DFT results

Task: estimate the DFT-HSE06 result for Sb substituting for the Si atom at a dangling-bond site (three O back bonds) near the interface between SiO2 and the polar faces of 4H-SiC (4.6 Å into the amorphous SiO2 from interface 1, the Si face (0001) of 4H-SiC against SiO2) (remark: one site in one model; not checked against measurements).
Answer: passivation reaction energy (negative if exothermic) exchanging atoms with rhombohedral Sb and Si (Fermi level at mid-gap of 4H-SiC) 1.80 eV

Q: What does DFT-r2SCAN give for a Si dangling bond (backed by one Ge, one O and one Si) with Sb in place of the Si near the interface of HfO2/SiO2 on Si0.75Ge0.25(001) strained to Si (0.6 Å below interface 1 on the Si0.75Ge0.25 side, top SiO2/Si0.75Ge0.25(001) interface) (remark: one site in one model; not checked against measurements)?
A: The passivation reaction energy (negative if exothermic) exchanging atoms with rhombohedral Sb and Si (Fermi level at mid-gap of Si0.75Ge0.25) is 0.20 eV.

Task: estimate the DFT-HSE06 result for a Si dangling bond (backed by two N and one O) with Sb in place of the Si near the interface of Si4O5N2 on Si(001) (1.9 Å from interface 1 on the amorphous Si4O5N2 side) (remark: one site in one model; not checked against measurements).
Answer: passivation reaction energy (negative if exothermic) exchanging atoms with rhombohedral Sb and Si (Fermi level at mid-gap of Si) 1.74 eV

Task: estimate the HISS result for a Si dangling bond (backed by three Si) with Sb in place of the Si near the interface of HfO2 on Si(001) (0.7 Å into the Si from interface 2, the lower (001) face of Si against HfO2) (remark: one site in one model; not checked against measurements).
Answer: passivation reaction energy (negative if exothermic) exchanging atoms with rhombohedral Sb and Si (Fermi level at mid-gap of Si) -1.06 eV

Q: What does HISS give for a Si dangling bond (backed by three N) with Sb in place of the Si near the interface of SiO2 on Si3N4 (6.8 Å into the amorphous Si3N4 from interface 1) (remark: one site in one model; not checked against measurements)?
A: The passivation reaction energy (negative if exothermic) exchanging atoms with rhombohedral Sb and Si (Fermi level at mid-gap of amorphous Si3N4) is 3.45 eV.